Calculated properties

Crystal, Case, Method, Remark, Quadrupole coupling C_Q of ²H [MHz], Field-gradient asymmetry η
amorphous InGaZnO4, "H atom (neighbours In at 1.71 Å (which has 3 O), In at 2.33 Å (5 O); nearest O at 2.25 and 2.77 Å) at an O vacancy holding one H (charge -1; as H on metal; the missing O was bonded to 3 In and 1 Zn; nearest metals Zn at 1.6 Å, In at 1.9 Å, In at 2.4 Å, In at 2.4 Å and Ga at 3.5 Å)", HSE06 on r²SCAN geometries, "such values missed their lab check, which had only other elements; a learned potential made the glass; metals trap two of the electrons, and in HSE06 such forms are almost never as stable as charge +1", 0.069, 0.11